formula; symmetry; system; functional; result
ordered Hf₀.₅Ti₀.₅Si₂; Amm2, No. 38; neutral silicon monovacancy (site 3 of 4), 30-atom cell, μ_i = μ_i(pure element); GGA-PBEsol; defect formation energy 1.61 eV
(101̄0)-oriented magnesium germanium nitride surface; R3̄m, No. 166; t_film = 4.3 Å; GGA-PBEsol; surface energy 2.40 J/m²
TiSn3S8; R-3m; P substituting for S (next to 2 Sn and 1 Ti), 1 in 16; r²SCAN; "lattice constant a 7.382 Å; lattice constant c 17.66 Å; mean distance from the doped site to its 3 nearest neighbours 2.585 Å; change in volume per atom 1.706 %"
Bi₈O₈TeSe₃; C2/m, No. 12; -; GGA-PBEsol; "density 9.637 g/cm³; mean distance to the nearest neighbour 2.506 Å; lattice constant a 11.03 Å; lattice constant b 11.03 Å; lattice constant c 6.720 Å; β of the conventional cell 114.1 °"